First-principles data

Within DFT (PBE), the (110) surface of LaH3 in Fm-3m (9.8 Å film) is found to have an ionization potential of 2.5 eV. A thin (100)-oriented layer of TiHfO4 (around 8 angstroms thick, outermost oxygen swapped out for selenium) was studied in DFT (PBE), where its ionization potential equals 7.0 eV. Within DFT (PBE), the (11-20) surface plane of ferroelectric NbLiO3 in R3c, #161 (7.8 Å slab) is found to have an ionization potential of 7.2 eV. Within DFT (PBEsol), the (110) surface plane of Rb4HCl3 in P4/mmm, #123 (9.7 Å slab) is found to have an ionization potential of 3.9 eV. Within PBEsol+D3(BJ), a nanosheet of 1T-SnSe2 (1-layer slab) is found to have an ionization potential of 6.0 eV. Within PBE+D3(BJ), a nanosheet of InAgCl4 in C2/m, #12 (2-layer stack) is found to have an ionization potential of 6.6 eV. The (0001) surface of SnO2 in P3221 (8.3 Å film) was studied in SCAN, where its ionization potential equals 7.7 eV. Experimentally, SnO2 (P42/mnm) has an ionisation energy of 8.6 eV. Within HSE06@PBE, the (100) surface plane of ZrOSe in P4/nmm, #129 (5.5 Å slab) is found to have an ionization potential of 5.3 eV. The (11-20) surface plane of Zn4MgS5 in R3m, #160 (5.7 Å slab) was studied in DFT-LDA, where its ionization potential equals 6.1 eV. The (110) surface plane of α-SnS in Pnma, #62 (5.7 Å slab) was studied in rev-vdW-DF2, where its ionization potential equals 5.5 eV. Measurements on SnS (Pnma) find an ionisation energy of 4.71 eV (single crystal, 300 K, XPS). Within DFT (PBEsol), a sheet of Bi2InSbS2Te4 (remark: doubtful) is found to have an ionization potential of 5.2 eV. Within HSE06@PBE, a nanosheet of PtSnS2Se2 in Pm, #6 (3-layer stack) (remark: doubtful) is found to have an ionization potential of 5.6 eV.